First-principles data

Ba-Sr-Pd-Ag compound BaSrPdAg [No. 5]
functional: vdW-DF
DOS near E_F (about ±0.4 eV): 0.503 states/eV per atom